Calculated properties

Ge3C in R-3m / TM / electronic density of states near the Fermi level (within about 0.2 eV): 0.085 states/eV per atom
Co4NiAu in P4/mmm / HSE06 hybrid DFT (remark: doubtful: the run may have ended in a false, metastable or unconverged electronic or spin state) / lowest optical phonon frequency at Γ (imaginary shown as negative): -98.37 1/cm
LaYO2 in R-3m, at 4.5 GPa / HSE06 hybrid DFT / mean atomic volume: 20 Å^3/atom
CaH2CdO2Cl2 in P3m1 / BEEF-vdW / electron effective mass m*: 0.52 m₀
KAu in Cmcm / r2SCAN meta-GGA / ρ: 6.069 g/cm³ / mean nearest-neighbor separation: 3.136 angstrom / lattice parameter a: 4.557 angstrom / cell length b: 11.92 angstrom / c: 4.757 angstrom / average K-site bond length (7 nearest neighbors): 3.407 angstrom
In6NP4As in P3m1, pressure: 1 GPa / r2SCAN meta-GGA / volume change: -1.365 %
Ba2CuO3 in Immm, (001) plane strained biaxially by -0.75% / MACE-MPA-0 (machine-learned potential) / E_strain: 0.846 meV atom⁻¹ / average of the two in-plane principal stresses (tension taken as positive): -1.048 GPa
CdHg5S2Se4 in P1, (001) plane strained biaxially by -1% / r2SCAN meta-GGA (remark: without LO-TO splitting) / highest phonon wavenumber at q = 0 (without LO–TO splitting): 267 1/cm
Hf2O in P-3m1 / HSE12s / calculated band-gap energy: 0.0 eV
Y2PtCd in Fm-3m / r2SCAN meta-GGA / mean atomic volume: 23 Å^3/atom
Mg4Bi2AsPO12 in Amm2, pressure: 6 GPa / r2SCAN meta-GGA / mean atomic volume: 12 Å^3/atom
Ta2RhPd in P4/mmm / SOGGA11 / formation enthalpy: -0.4 eV per atom
Ta4Cu3 in P6/mmm / PET-MAD-S 1.6 (machine-learned potential) (remark: without LO-TO splitting) / highest phonon wavenumber at q = 0 (without LO–TO splitting): 304 1/cm
Li3AgI4 in I-42m / DFT (PBEsol) / electron effective mass m*: 0.31 m₀
Mg2Hg4Te5Se in Cm / HSE06 hybrid DFT / formation enthalpy: -0.6 eV per atom
ZnGeS2 in P3m1, on the lattice of ZnGeSe2 / r2SCAN+rVV10 / mean nearest-neighbor separation: 2.459 angstrom / mean radius of the first coordination shell around the sulfur site: 2.485 angstrom
ZrGa2In in P4/mmm / r2SCAN meta-GGA / mean atomic volume: 19 Å^3/atom
Rh2In2Sn in P-3m1, +3% biaxial (0001) strain at constant perpendicular cell length / r2SCAN meta-GGA (remark: without LO-TO splitting) / highest phonon wavenumber at q = 0 (without LO–TO splitting): 182 1/cm
Al2PbBr6 in R3 / rVV10 / formation enthalpy: -1.2 eV per atom
CdCuSi in F-43m / r2SCAN+D3(BJ) / mean atomic volume: 17 Å^3/atom
Ba2LaBiO6 in C2/m, -3% uniaxial strain along [010] / PET-OMAD-S+D3(BJ) (machine-learned potential) / E_strain: 5.576 meV atom⁻¹ / uniaxial stress σ (positive in tension): -3.628 GPa
TaCuGe2 in P4/mmm / MS1 / calculated band-gap energy: 0.0 eV
PoSe2 in C2/m / PET-MAD-S 1.6+D3(BJ) (machine-learned potential) / mean atomic volume: 29 Å^3/atom
TiGaB in P-6m2, (0001) plane strained biaxially by +0.5% / HSE06 hybrid DFT / mean atomic volume: 12 Å^3/atom
NbAu2 in Cmcm / DFT (PBEsol) (remark: without LO-TO splitting) / highest phonon wavenumber at q = 0 (without LO–TO splitting): 199 1/cm
K2NaNbO4 in I-4 / DFT (PBEsol) (remark: without LO-TO splitting) / highest phonon wavenumber at q = 0 (without LO–TO splitting): 804 1/cm
Rb2Na2HgAs2 in R-3m / r2SCAN meta-GGA / electron effective mass m*: 0.26 m₀
CsClF6 in R-3m / r2SCAN+rVV10 / formation enthalpy: -1.4 eV per atom
In6PSb5 in P3m1, same cell size and shape as Ga6PSb5 / sX-LDA / calculated band-gap energy: 0.0 eV
Ba2InO3F in P4/nmm / DFT (PBEsol) / mean atomic volume: 17 Å^3/atom
Mg2Pb3 in R-3m / r2SCAN meta-GGA / mean atomic volume: 27 Å^3/atom
PtAu5 in C2/m, pressure: 8 GPa / DFT (PBEsol) / lowest optical phonon frequency at Γ (imaginary shown as negative): 69.15 1/cm